r2SCAN on r2SCAN+rVV10 geometries run on clean Co(0001), surface Co atom (bonded to 9 Co, and to O of the adsorbate; 0.1 Å above the adsorbate-free surface's top heavy atom; one of 9 alike) beside reacted O3 (split into 3 × O (on Co)), coverage = 1.19/nm2 (remark: other products may be lower) finished: ground-state partial charge on Co from Bader analysis = 0.25 e, QTAIM charge of Co in the presence of the core hole, including the hole's charge = 0.10 e, Co local magnetic moment (spin part, ground state) = 1.89 Bohr magnetons, local spin moment of Co in the presence of the core hole = 0.56 Bohr magnetons, initial-state ΔBE(Co 2p3/2) range across like atoms (max − min) = 0.15 eV